Calculated properties

Task: estimate the r2SCAN result for Na6(PO4)2·H2O (C2/c).
Answer: hydrogen electric field gradient (V_zz) 2.99 ×10²¹ V/m², hydrogen electric field gradient (EFG) asymmetry parameter 0.11, H quadrupolar coupling constant C_Q (absolute value) 0.206 MHz, highest H NQR frequency 0.160 MHz, phosphorus electric field gradient (V_zz) -0.63 ×10²¹ V/m² and phosphorus electric field gradient (EFG) asymmetry parameter 0.57

Task: estimate the r²SCAN+rVV10 result for Pt3Bi4Te2 (P31m).
Answer: G 20.1 GPa, Young's modulus (Y) 53.5 GPa, Poisson ratio 0.33, mass density 11.8 g/cm3, K 52.1 GPa and universal anisotropic index 1.2